{"formula": "orthorhombic BaMg₅Ge₂", "sg": "Immm", "xc": "r2SCAN", "interband ε2 (0.5 eV)": 27, "interband ε2 (0.75 eV)": 25, "interband ε2 (1 eV)": 27, "interband ε2 (1.25 eV)": 22, "interband ε2 (1.5 eV)": 23, "interband ε2 (2 eV)": 25}
{"formula": "tetragonal La₂Ni₃PdSb₄", "sg": "P4̄m2", "xc": "r2SCAN", "mean Bader charge (La) [e]": 1.56, "mean Bader charge (Ni) [e]": -0.39, "mean Bader charge (Pd) [e]": -0.69, "mean Bader charge (Sb) [e]": -0.32}
{"formula": "hexagonal KYbO₂", "sg": "P6₃/mmc", "xc": "r2SCAN", "electrons per atom (filled shells, K 3p)": 5.9, "band centre from the valence band top (filled shells, K 3p) [eV]": -13.36, "electrons per atom (filled shells, Yb 5d)": 1.2, "band centre from the valence band top (filled shells, Yb 5d) [eV]": -2.86, "electrons per atom (filled shells, Yb 4f)": 13.1, "band centre from the valence band top (filled shells, Yb 4f) [eV]": -1.51}
{"formula": "hexagonal Pd₃AgAu₃", "sg": "P6₃/m", "xc": "r2SCAN", "reflectance (450 nm) [%]": 54, "reflectance (550 nm) [%]": 58, "reflectance (633 nm) [%]": 60, "reflectance (650 nm) [%]": 61}